Formula	Space group	Functional	Remark	Net magnetic moment [μB/atom]
Nd6Zn5	I4/mmm	DFT (PBEsol)	4f moments left out	0.00
MnFeAl	P4/nmm	r2SCAN meta-GGA	-	0.00
Bi3AlO6	Cmc2_1	r²SCANh	-	0.00
SrMn5Br12	C2/m	r²SCAN+U+rVV10	the magnetic order is undecided	0.28